crystal, space group, method, remark, result, experiment
CsCaZrF7, Cmcm, HSE06, -, theoretical least direct gap 8.41 eV, -
ZnAl2O(BO3)2, R32, HSE06, -, theoretical least direct gap 6.01 eV, -
SrSiF6, P4_2/mcm, r2SCAN, -, theoretical least direct gap 8.35 eV, -
A-type La2O3, -, r2SCAN, -, theoretical least direct gap 4.35 eV, "La2O3 (C-form, Ia-3): optical gap = 5.6 eV (film, onset of strong absorption, UV absorption edge)"
cubic ZrCs2I6, -, HSE06, -, theoretical least direct gap 2.64 eV, -
InLiSe2, R-3m, r2SCAN, -, theoretical least direct gap 1.52 eV, InLiSe2 (Pna21): band gap = 2.86 eV
Rb4In2O3, C2/m, HSE06, -, theoretical least direct gap 1.40 eV, -
alpha-CdCs2I4, P2_1/m, HSE06, -, theoretical least direct gap 3.77 eV, -
HfCu4S4, P-42m, HSE06+D3, -, theoretical least direct gap 2.44 eV; density 5.62 g/cm³; energy above competing phases 115 meV/atom, -
SnYSbO6, P312, HSE06, -, theoretical least direct gap 5.12 eV, -
Pb2ScSbO6, Fm-3m, HSE06, -, theoretical least direct gap 3.88 eV, -
Nd8CaS9F8, Amm2, r2SCAN, 4f levels left out, theoretical least direct gap 0.22 eV, -
CsNO2, Cmcm, HSE06, -, theoretical least direct gap 4.43 eV, -
Ge2TeS3, C2, HSE06, -, theoretical least direct gap 2.55 eV, -
USrO4, R-3m, HSE06, -, theoretical least direct gap 3.93 eV, -
TiOF2, C2, HSE06, -, theoretical least direct gap 4.24 eV, -
AlSbO3, R-3, HSE06+D3, -, theoretical least direct gap 4.67 eV; density 4.91 g/cm³, -
ScTlTe2, R-3m, HSE06, -, theoretical least direct gap 1.08 eV, -
Cu2Ag2O3, I4_1/amd, HSE06, -, theoretical least direct gap 2.30 eV, "Cu2Ag2O3 (I41/amd): optical gap = 2.2 eV (direct, RF magnetron sputtered film)"
Cs2NaYCl6, Fm-3m, HSE06, -, theoretical least direct gap 6.52 eV, -
Be3BN3, P6_3, HSE06, -, theoretical least direct gap 5.29 eV, -
MgCN2, P6_3/mmc, HSE06, -, theoretical least direct gap 5.39 eV, -
CdNa2S2, P-4m2, HSE06, -, theoretical least direct gap 2.40 eV, -
AlCu2TeI3, Cm, HSE06+D3, -, theoretical least direct gap 2.54 eV; density 5.39 g/cm³; energy above competing phases 35 meV/atom, -